DFT results

Compound; Space group; Functional; ΔHf [eV/atom]
Ca2LaAuSe4; Cmmm, orthorhombic; PET-OMAD-S (machine-learned potential); -1.47
Cs2TlGaCl6; P4/mmm, tetragonal; r²SCAN; -1.56
AuCuGaAl; F-43m, cubic; r²SCAN; -0.03
Pt2Ga2Sn; P-3m1, trigonal; LDA; -0.47